NiTeO3 (Pnma)
functional: r2SCAN
density ρ: 6.71 g/cc
energy relative to competing phases: 44 meV atom⁻¹
cohesion energy: 4.18 eV per atom

scandium gallium nitride ScGa$_{2}$N$_{3}$ (P3m1, #156)
functional: r2SCAN
remark: the magnetic order is undecided
net spin moment: 0.01 μ_B/atom

LiNi (P-6m2)
functional: PBEsol
net spin moment: 0.00 μ_B/atom

MgSc2TaS6 (P-31m)
functional: r2SCAN+rVV10
density ρ: 4.09 g/cc
energy relative to competing phases: 185 meV atom⁻¹
cohesion energy: 5.33 eV per atom
density of states at the Fermi level: 0.54 per eV per atom

GaSiSb (R$\bar{3}$m, #166)
functional: r2SCAN+rVV10
heat of formation: 0.02 eV per atom

Ca-Ni compound Ca$_{2}$Ni$_{3}$ (P4$_{3}$32, #212)
functional: r2SCAN
volume per atom: 18.5 A^3/atom

LiBe$_{2}$BO$_{4}$ (Pmn2$_{1}$, #31)
functional: r2SCAN
volume per atom: 7.0 A^3/atom

ScAs$_{3}$Se$_{6}$ (P2$_{1}$/m, #11)
functional: r2SCAN+rVV10
theoretical minimum vertical gap between the valence and conduction bands: 0.66 eV

yttrium scandium oxide YSc$_{3}$O$_{6}$ (R3, #146)
functional: PBEsol
volume per atom: 12.1 A^3/atom

YScMnNiIr (Pbcm, #57)
functional: r2SCAN
net spin moment: 0.00 μ_B/atom

strontium yttrium selenide Sr$_{2}$Y$_{2}$Se$_{5}$ (Pbam, #55)
functional: r2SCAN
heat of formation: -2.27 eV per atom

scandium tin nitride Sc$_{2}$Sn$_{3}$N$_{4}$ (R3m, #160)
functional: r2SCAN+rVV10
volume per atom: 15.1 A^3/atom